formula  symmetry  theory  remark  result
sodium tetrahydroxocuprate(II)  Pna2_1  r²SCAN+U  -  Cu 3d electron count per atom (filled states) 9.2; occupied Cu 3d band centre relative to the VBM -3.29 eV; O 2p electron count per atom (filled states) 5.1; occupied O 2p band centre relative to the VBM -3.14 eV; H 1s electron count per atom (filled states) 0.3; occupied H 1s band centre relative to the VBM -5.93 eV
SrYPd2Al4  Amm2  r2SCAN meta-GGA  -  Sr 4d projected DOS at the Fermi level (states/eV per Sr atom) 0.50; Y 4d projected DOS at the Fermi level (states/eV per Y atom) 0.93; Pd 4d projected DOS at the Fermi level (states/eV per Pd atom) 0.14; Al 3p projected DOS at the Fermi level (states/eV per Al atom) 0.43
MnTeO2  R-3m  HSE06 hybrid DFT  -  calculated energy gap 0.00 eV
C10H6Cl6CoN2  P-4b2  r²SCAN+rVV10 shifted to the HSE06 gap  -  RI (long-wavelength limit) 1.78; high-frequency relative permittivity 3.17; real part of the complex refractive index at 589 nm 1.81; static electronic birefringence 0.207; double refraction for 589 nm light 0.222; Abbe number 36
Ag8Au  I4/mmm  r2SCAN meta-GGA  -  DOS at EF with SOC 0.23 per eV per atom
Zr5CdPb3  P6_3/mcm  r2SCAN meta-GGA  metallic, and in good metals electrons carry most of the heat  bulk-to-shear modulus ratio 1.84; speed of longitudinal sound waves 4.33 km/s; transverse acoustic velocity 2.43 km/s; average speed of sound 2.70 km/s; θD 284 K; κ_min 0.64 W/m-K
Cr4SnGeN2  P-6m2  r2SCAN meta-GGA  -  Ge 4s electron count per atom (filled states) 1.4; germanium 4s band centre (filled states only, Fermi level at zero) -9.14 eV; Ge 4p electron count per atom (filled states) 2.9; germanium 4p band centre (filled states only, Fermi level at zero) -3.63 eV; N 2p electron count per atom (filled states) 4.2; nitrogen 2p band centre (filled states only, Fermi level at zero) -6.14 eV
Mg2AgIn  Pmm2  r2SCAN meta-GGA  -  imaginary dielectric function ε2 (interband only) at 0.5 eV 72; imaginary dielectric function ε2 (interband only) at 0.75 eV 73; imaginary dielectric function ε2 (interband only) at 1 eV 57; imaginary dielectric function ε2 (interband only) at 1.25 eV 46; imaginary dielectric function ε2 (interband only) at 1.5 eV 43; imaginary dielectric function ε2 (interband only) at 2 eV 22